a single Ni adatom at a close-packed step of Pt(100) by DFT-PBEsol (remark: the same calculation in r2SCAN+rVV10 missed its lab check on barriers) -> hopping barrier on the upper terrace 1.044 eV, hopping barrier along the step's foot 0.757 eV, barrier for descending the step by a hop, from its upper edge 1.170 eV, Ehrlich-Schwoebel barrier by a hop (descent saddle less terrace saddle) 0.139 eV, barrier for descending the step by exchange, from its upper edge 1.067 eV, Ehrlich-Schwoebel barrier by exchange (descent saddle less terrace saddle) 0.037 eV
single adatom of Ru at a step of type A (square microfacet) on Ru(0001), its edge row having Si in every third site by DFT-PBEsol (remark: the same calculation in r2SCAN+rVV10 missed its lab check on barriers; a lower route may have been missed; functionals disagree on its spin; the added element's arrangement is assumed) -> hopping barrier on the upper terrace 0.727 eV
a single Cu adatom at a B step (with a triangular microfacet) of Ti(0001) by RPBE (remark: the same calculation in r2SCAN+rVV10 missed its lab check on barriers) -> hopping barrier on the upper terrace 0.041 eV, hopping barrier along the step's foot 0.249 eV, barrier for descending the step by a hop, from its upper edge 0.702 eV, Ehrlich-Schwoebel barrier by a hop (descent saddle less terrace saddle) 0.619 eV, barrier for descending the step by exchange, from its upper edge 0.387 eV, Ehrlich-Schwoebel barrier by exchange (descent saddle less terrace saddle) 0.304 eV
single Al adatom at an A-type step on Al(111) with In in every other edge site by r²SCAN+rVV10 (remark: this method missed its lab check on barriers; the adatom is metastable, as it's lower once it enters or rearranges the surface; the added element's arrangement is assumed) -> hopping barrier on the upper terrace 0.056 eV, hopping barrier along the step's foot 0.344 eV, barrier for descending the step by a hop, from its upper edge 0.569 eV, Ehrlich-Schwoebel barrier by a hop (descent saddle less terrace saddle) 0.555 eV, barrier for descending the step by exchange, from its upper edge 0.064 eV, Ehrlich-Schwoebel barrier by exchange (descent saddle less terrace saddle) 0.051 eV
isolated Hf adatom on Ir(111) at an A step (square microfacet) by DFT-PBEsol (remark: the same calculation in r2SCAN+rVV10 missed its lab check on barriers) -> hopping barrier on the upper terrace 0.447 eV, hopping barrier along the step's foot 0.672 eV, barrier for descending the step by a hop, from its upper edge 0.956 eV, Ehrlich-Schwoebel barrier by a hop (descent saddle less terrace saddle) 0.641 eV, barrier for descending the step by exchange, from its upper edge 0.832 eV, Ehrlich-Schwoebel barrier by exchange (descent saddle less terrace saddle) 0.516 eV
single Cr adatom at a triangular-microfacet step edge (B step) on the (111) face of Rh by r²SCAN+rVV10 (remark: this method missed its lab check on barriers; the slab's magnetism may be an artefact) -> hopping barrier on the upper terrace 0.117 eV, hopping barrier along the step's foot 0.313 eV, barrier for descending the step by a hop, from its upper edge 0.556 eV, Ehrlich-Schwoebel barrier by a hop (descent saddle less terrace saddle) 0.533 eV, barrier for descending the step by exchange, from its upper edge 0.440 eV, Ehrlich-Schwoebel barrier by exchange (descent saddle less terrace saddle) 0.416 eV
single Nb adatom at a triangular-microfacet step edge (B step) on the (111) face of Pd by DFT-PBEsol (remark: the same calculation in r2SCAN+rVV10 missed its lab check on barriers; the adatom is metastable, as it's lower once it enters or rearranges the surface; the program warned about an electronic state) -> hopping barrier on the upper terrace 0.064 eV, hopping barrier along the step's foot 0.399 eV, barrier for descending the step by a hop, from its upper edge 1.423 eV, Ehrlich-Schwoebel barrier by a hop (descent saddle less terrace saddle) 1.360 eV, barrier for descending the step by exchange, from its upper edge 0.099 eV, Ehrlich-Schwoebel barrier by exchange (descent saddle less terrace saddle) 0.035 eV